{"formula": "ordered Ga0.5Al0.5Sb", "sg": "P-4m2, No. 115", "case": "Bi at the Al position, alloy with an ordered atomic arrangement", "xc": "r2SCAN+rVV10 with HSE06 band edges", "remark": "spin-orbit coupling matters here, and is left out; a charge may not be stable", "(2+/1+) charge transition level above the VBM [eV]": 0.17, "(2+/1+) charge transition level below the CBM [eV]": 0.92}
{"formula": "ZnO (P63mc) with Br on 1.39% of the O sites (5.9×10²⁰ cm⁻³)", "case": "periodic array of neutral dopants, at the undoped r2SCAN lattice, no spin-orbit coupling", "xc": "r2SCAN", "remark": "not checked against measurements", "doping-induced valence band edge shift (aligned at the host cores) [eV]": -0.003, "fraction of spectral weight preserved at the valence band edge [%]": 96, "percentage contribution of bromine to the valence band maximum (VBM) [%]": 0.1, "doping-induced conduction band edge shift (aligned at the host cores) [eV]": 0.005, "remaining spectral weight at the bottom of the conduction band [%]": 99, "Br-projected weight of the conduction-band edge [%]": 0.5}
{"formula": "β-Si3N4(0001), surface coverage 6.0 NH2 nm⁻² and 6.0 NH nm⁻²", "case": "reaction N-SiH2Cl* + H → N-SiH2* + HCl (ligand's removal by a hydrogen atom; following N-H* + SiH2Cl2 → N-SiH2Cl* + HCl; the grafted Si is bonded to one NH of the surface), 1.50 nm² slab cell", "xc": "transition-state theory on ωB97M-V//r2SCAN+rVV10 with a CCSD(T) cluster correction", "remark": "not checked against measurements; a lower path may exist", "log10 of the rate in s⁻¹ per unoccupied site for gas-phase reactant at 1 Torr crossing the barrier at 100 °C": -7.4, "log10 of the rate in s⁻¹ per unoccupied site for gas-phase reactant at 1 Torr crossing the barrier at 200 °C": -4.6, "log10 of the rate in s⁻¹ per unoccupied site for gas-phase reactant at 1 Torr crossing the barrier at 300 °C": -2.9, "log10 of the rate in s⁻¹ per unoccupied site for gas-phase reactant at 1 Torr crossing the barrier at 400 °C": -1.6}
{"formula": "HfZrO4", "sg": "P-1", "case": "K on Zr's site, an ordered alloy, in the growth that favours it most, with chemical potentials relative to the elements of -2.19 eV for K and -9.04 eV for Zr", "xc": "r2SCAN with HSE06 band edges + a polaron self-interaction correction", "remark": "not checked against measurements", "formation energy at the VBM for charge state -2 [eV]": 8.56}
{"formula": "zinc-blende ZnS", "sg": "F-43m", "case": "zinc-site cobalt (Co_Zn), ground-state structure at each charge state q", "xc": "HSE06", "remark": "not checked against measurements", "defect relaxation volume for q = 0 [Å^3]": -0.9, "slope of the defect formation energy versus biaxial strain in the (001) plane (tensile positive) for charge state 0 [meV/%]": 4, "dE_f/dε (uniaxial stress ∥ [110], tensile ε > 0, q = 0) [meV/%]": 2}
{"formula": "rutile GeO2", "sg": "P42/mnm", "case": "F on O's site next to Sb on Ge's site, charge 0, atom: F with 2 Ge at 1.88 to 1.95 Å, 1 Sb at 2.35 Å and 3 O at 2.37 to 2.43 Å, part of the defect", "xc": "HSE06 ΔSCF on r2SCAN geometries", "remark": "such values missed their lab check, which had only other elements", "F 1s core-level shift with respect to F_O in the +1 charge state [eV]": -1.28}
{"formula": "amorphous In-Ga-Zn oxide (In:Ga:Zn = 1:2:1)", "case": "O atom (bonded to 1 In and 2 Ga; 2.57 Å from the defect) at an O vacancy (charge +2; the missing O was bonded to 2 Ga and 1 Zn; nearest metals Zn at 2.1 Å, Ga at 2.3 Å, Ga at 2.9 Å, Ga at 3.0 Å and Zn at 3.7 Å)", "xc": "LAK on r2SCAN geometries", "remark": "such values missed their lab check; a learned potential made the glass", "C_Q (e²qQ/h) of ¹⁷O [MHz]": 4.84}
{"formula": "amorphous In-Ga-Zn oxide (In:Ga:Zn = 2:3:1)", "case": "O atom (bonded to 3 In and 1 Zn; 3.36 Å from the defect) at interstitial H (charge +1; as a hydroxyl; nearest metals Zn at 2.5 Å, Ga at 2.6 Å, In at 2.6 Å, In at 2.7 Å and In at 2.7 Å)", "xc": "r2SCAN", "remark": "not checked against measurements; a learned potential made the glass; without the cell's charged background, about 0.2 eV higher per unit of positive charge; with the core hole its sign may differ", "ΔEB(O 1s, initial state) with respect to the pristine-film O average [eV]": 0.16, "initial-state O 1s core-level binding energy shift relative to the same atom in the defect-free structure [eV]": 0.10}
{"formula": "Ti atom inserted into amorphous WSi2", "case": "inserted into the largest voids, then relaxed, average over sites", "xc": "RPBE on r2SCAN geometries", "remark": "the same calculation in r2SCAN missed its lab check; a learned potential made the glass; single hops understate the barrier to diffusion", "solution energy at the saddle point of the lowest-barrier hop, relative to bulk Ti [eV]": 0.14}
{"formula": "indium zinc oxide (amorphous, 5 In per 1 Zn)", "case": "H atom (neighbours Zn at 1.67 Å (which has 3 O), In at 2.18 Å (4 O); nearest O at 2.84 and 2.90 Å) at an O vacancy holding two H (charge +2; as one H on metal and a hydroxyl; the missing O was bonded to 2 In and 1 Zn; nearest metals Zn at 1.8 Å, In at 2.2 Å, In at 2.5 Å, In at 3.4 Å and In at 3.4 Å)", "xc": "r2SCAN", "remark": "such values missed their lab check, which had only other elements; a learned potential made the glass", "²H QCC (C_Q) [MHz]": 0.041, "EFG tensor asymmetry": 0.56}
{"formula": "short-circuited Ir(001)/KNbO3(001)/Ir(001) capacitor with a tetragonal P4mm film", "case": "16 cation planes thick, ending in NbO2 below and KO above, fcc Ir strained to fit the film, abrupt single-domain model, polarized toward the top interface, planes counted from the interface that the polarization points away from", "xc": "r2SCAN+rVV10", "remark": "not checked against measurements", "mean Bader charge per cation in cation plane 13 [e]": 2.85, "mean Bader charge per cation in cation plane 14 [e]": 0.83, "mean Bader charge per cation in cation plane 15 [e]": 2.80, "mean Bader charge per cation in cation plane 16 [e]": 0.78}
{"formula": "Si(111):H with one H per top Si", "case": "etch step (*Si)2SiI2 + I(g) → (*Si)SiI3 + *Si• (I• breaking the Si-Si back bond; once the site has reacted with 1 HI), lateral cell area of 1.15 nm²", "xc": "HSE06-D3(BJ)//r2SCAN+rVV10 with a CCSD(T) cluster correction", "remark": "not checked against measurements; the path was followed in a higher electronic state; without the halogen atom's spin-orbit coupling", "reaction energy relative to the separated reactants [eV]": -0.23}
{"formula": "wurtzite AlN", "sg": "P63mc", "case": "Mn on Al's site, net spin 4 μB at charge 0 and 5 μB at charge -1", "xc": "DD-r2SCAN", "(0/1−) charge transition level above the VBM [eV]": 2.62, "(0/1−) charge transition level below the CBM [eV]": 4.03, "measured": "AlN (P63mc): defect level above the valence band 2.6 eV (for Mn, deep acceptor, photoionization absorption bands)"}
{"formula": "fluorinated w-ZnO(0001) bearing 5.6 bridging F per nm²", "case": "etch step *ZnF + *O + HF(g) + HF(g) → *ZnF-F + *O-H + HF(g), where F is shared with Zn and Zn (HF splitting its H-F bond over ZnF and O, with a second HF as the proton's relay), 1.08 nm² cell, site where one oxygen atom initially has bonds of 1.95, 2.01, 2.04 and 2.05 Å to zinc", "xc": "r2SCAN+rVV10", "remark": "the polar slab has an unscreened field", "highest occupied level of the slab relative to the vacuum level before reaction [eV]": -6.81, "lowest unoccupied level of the slab relative to the vacuum level before reaction [eV]": -5.22, "position of the slab's highest occupied electronic level after the step and loss of any gaseous product (vacuum level set to zero) [eV]": -6.93, "vacuum-aligned lowest unoccupied level of the product slab, free of gaseous products [eV]": -5.30}
{"formula": "LaCl3(10-10) surface", "case": "reaction La* + 3 Cl* + 2 PF3(g) → La vacancy + LaCl3(PF3)2(g) at a top La atom (originally bonded to 8 Cl), lateral cell area of 1.96 nm²", "xc": "rev-vdW-DF2//r2SCAN+rVV10", "remark": "not checked against measurements", "energy change of the overall reaction per etched atom [eV]": 3.87}
{"formula": "2H-MoS2 (P63/mmc) substitutionally doped with tantalum to 5.8×10²⁰ cm⁻³ (3.12% of the molybdenum sites)", "case": "ordered uncharged dopants in a bulk layered crystal, r2SCAN+rVV10-optimized lattice of the undoped material, spin-orbit effects ignored", "xc": "LAK on r2SCAN+rVV10 geometries", "remark": "not checked against measurements", "rigid-band EV − EF of the undoped host at the same hole density [eV]": 0.324, "N(EF) of the undoped host with rigid bands at the same hole concentration [per eV per cm³]": 2.9e+21}